Simulation summary

Q: What does r2SCAN+rVV10 give for a cubic K<sub>3</sub>Sb(100) slab (outermost layer half a layer of K, subsurface KSb, from the bulk band edges)?
A: The EA is 0.62 eV.
As measured, K3Sb (cubic, Fm-3m) has an electron affinity of 0.9 eV (p-type photocathode).

Q: What does r2SCAN give for the (11-20) surface of Ba4ZrO6 [R-3c] (ending in 2 Ba over 2 O, from the bulk band edges)?
A: The EA is 0.02 eV.

Task: estimate the r2SCAN+rVV10 result for an ordered In<sub>0.75</sub>Ga<sub>0.25</sub>Sb(110) slab [P-43m, #215] (outermost layer InGaSb<sub>2</sub>, subsurface Sb, from the bulk band edges).
Answer: EA 4.62 eV

Q: What does r2SCAN give for an α-BaSn(PO<sub>4</sub>)<sub>2</sub>(11-2) slab (outermost layer O, subsurface O and 2 O, from the bulk band edges)?
A: The EA is 3.17 eV.

Task: estimate the HSE06 result for a CaZrO<sub>3</sub>(10-11) slab [R-3c, #167] (outermost layer half a layer of CaO, subsurface O, from the bulk band edges).
Answer: EA 1.21 eV

Q: What does HSE06 give for a Sb<sub>2</sub>Te<sub>3</sub>(0001) slab [P-3m1, #164] (outermost layer Te, subsurface Sb, from the bulk band edges)?
A: The EA is 4.19 eV.

Task: estimate the HSE06 result for a Li<sub>3</sub>SrMnN<sub>3</sub>(10-14) slab [R-3, #148] (outermost layer Li (out of LiN), subsurface N (out of LiN) and Li, from the bulk band edges).
Answer: EA 1.00 eV

Q: What does HSE06 give for an YCu<sub>7</sub>O<sub>12</sub>(100) slab [Im-3, #204] (outermost layer half a layer of Cu, subsurface 2 O, from the bulk band edges)?
A: The EA is 5.91 eV.

Task: estimate the HSE06 result for a Zr<sub>3</sub>(AsO<sub>4</sub>)<sub>4</sub>(O<sub>2</sub>)<sub>2</sub>(1-11) slab [P-1, #2] (outermost layer O, subsurface 2 O (out of 3 O), O (out of 3 O) and As, from the bulk band edges).
Answer: EA 6.12 eV

Task: estimate the r2SCAN result for a BaNdInO<sub>4</sub>(100) slab [P2<sub>1</sub>/c, #14] (outermost layer O, subsurface Ba, from the bulk band edges) (remark: 4f levels left out).
Answer: EA 2.87 eV

Q: What does r2SCAN give for the (001) facet of KBiP2S6 [P2_1] (half a layer of K termination above S, from the bulk band edges)?
A: The EA is 2.42 eV.

Task: estimate the r2SCAN+rVV10 result for a Rb<sub>3</sub>BP<sub>2</sub>(001) slab [C2/c, #15] (outermost layer Rb, subsurface P, from the bulk band edges).
Answer: EA 0.28 eV

Q: What does HSE06 give for the (001) surface of DySI [Pmmn] (ending in I over Dy, from the bulk band edges) (remark: 4f levels left out)?
A: The EA is 3.66 eV.

Q: What does r2SCAN give for a CuAuF<sub>4</sub>(100) slab [P-1, #2] (outermost layer half a layer of Cu, subsurface F, from the bulk band edges)?
A: The EA is 5.88 eV.

Task: estimate the r2SCAN result for a CaP<sub>4</sub>(001) slab [P2<sub>1</sub>/c, #14] (outermost layer half a layer of P, subsurface P and P, from the bulk band edges).
Answer: EA 4.67 eV

Q: What does r2SCAN give for a filled skutterudite ThRu<sub>4</sub>P<sub>12</sub>(110) slab (outermost layer half a layer of P, subsurface Ru<sub>2</sub>P<sub>2</sub>, from the bulk band edges)?
A: The EA is 4.25 eV.